DFT results

| formula | system | functional | remark | minimum segregation energy over all sites, relative to a substitutional site in bulk NiSi (negative if bound) [eV] |
|---|---|---|---|---|
| substitutional Sb on Si sites at the (111) twin boundary of MnP-type NiSi | one solute atom per 1.14 nm² | RPBE | not checked against measurements | -0.45 |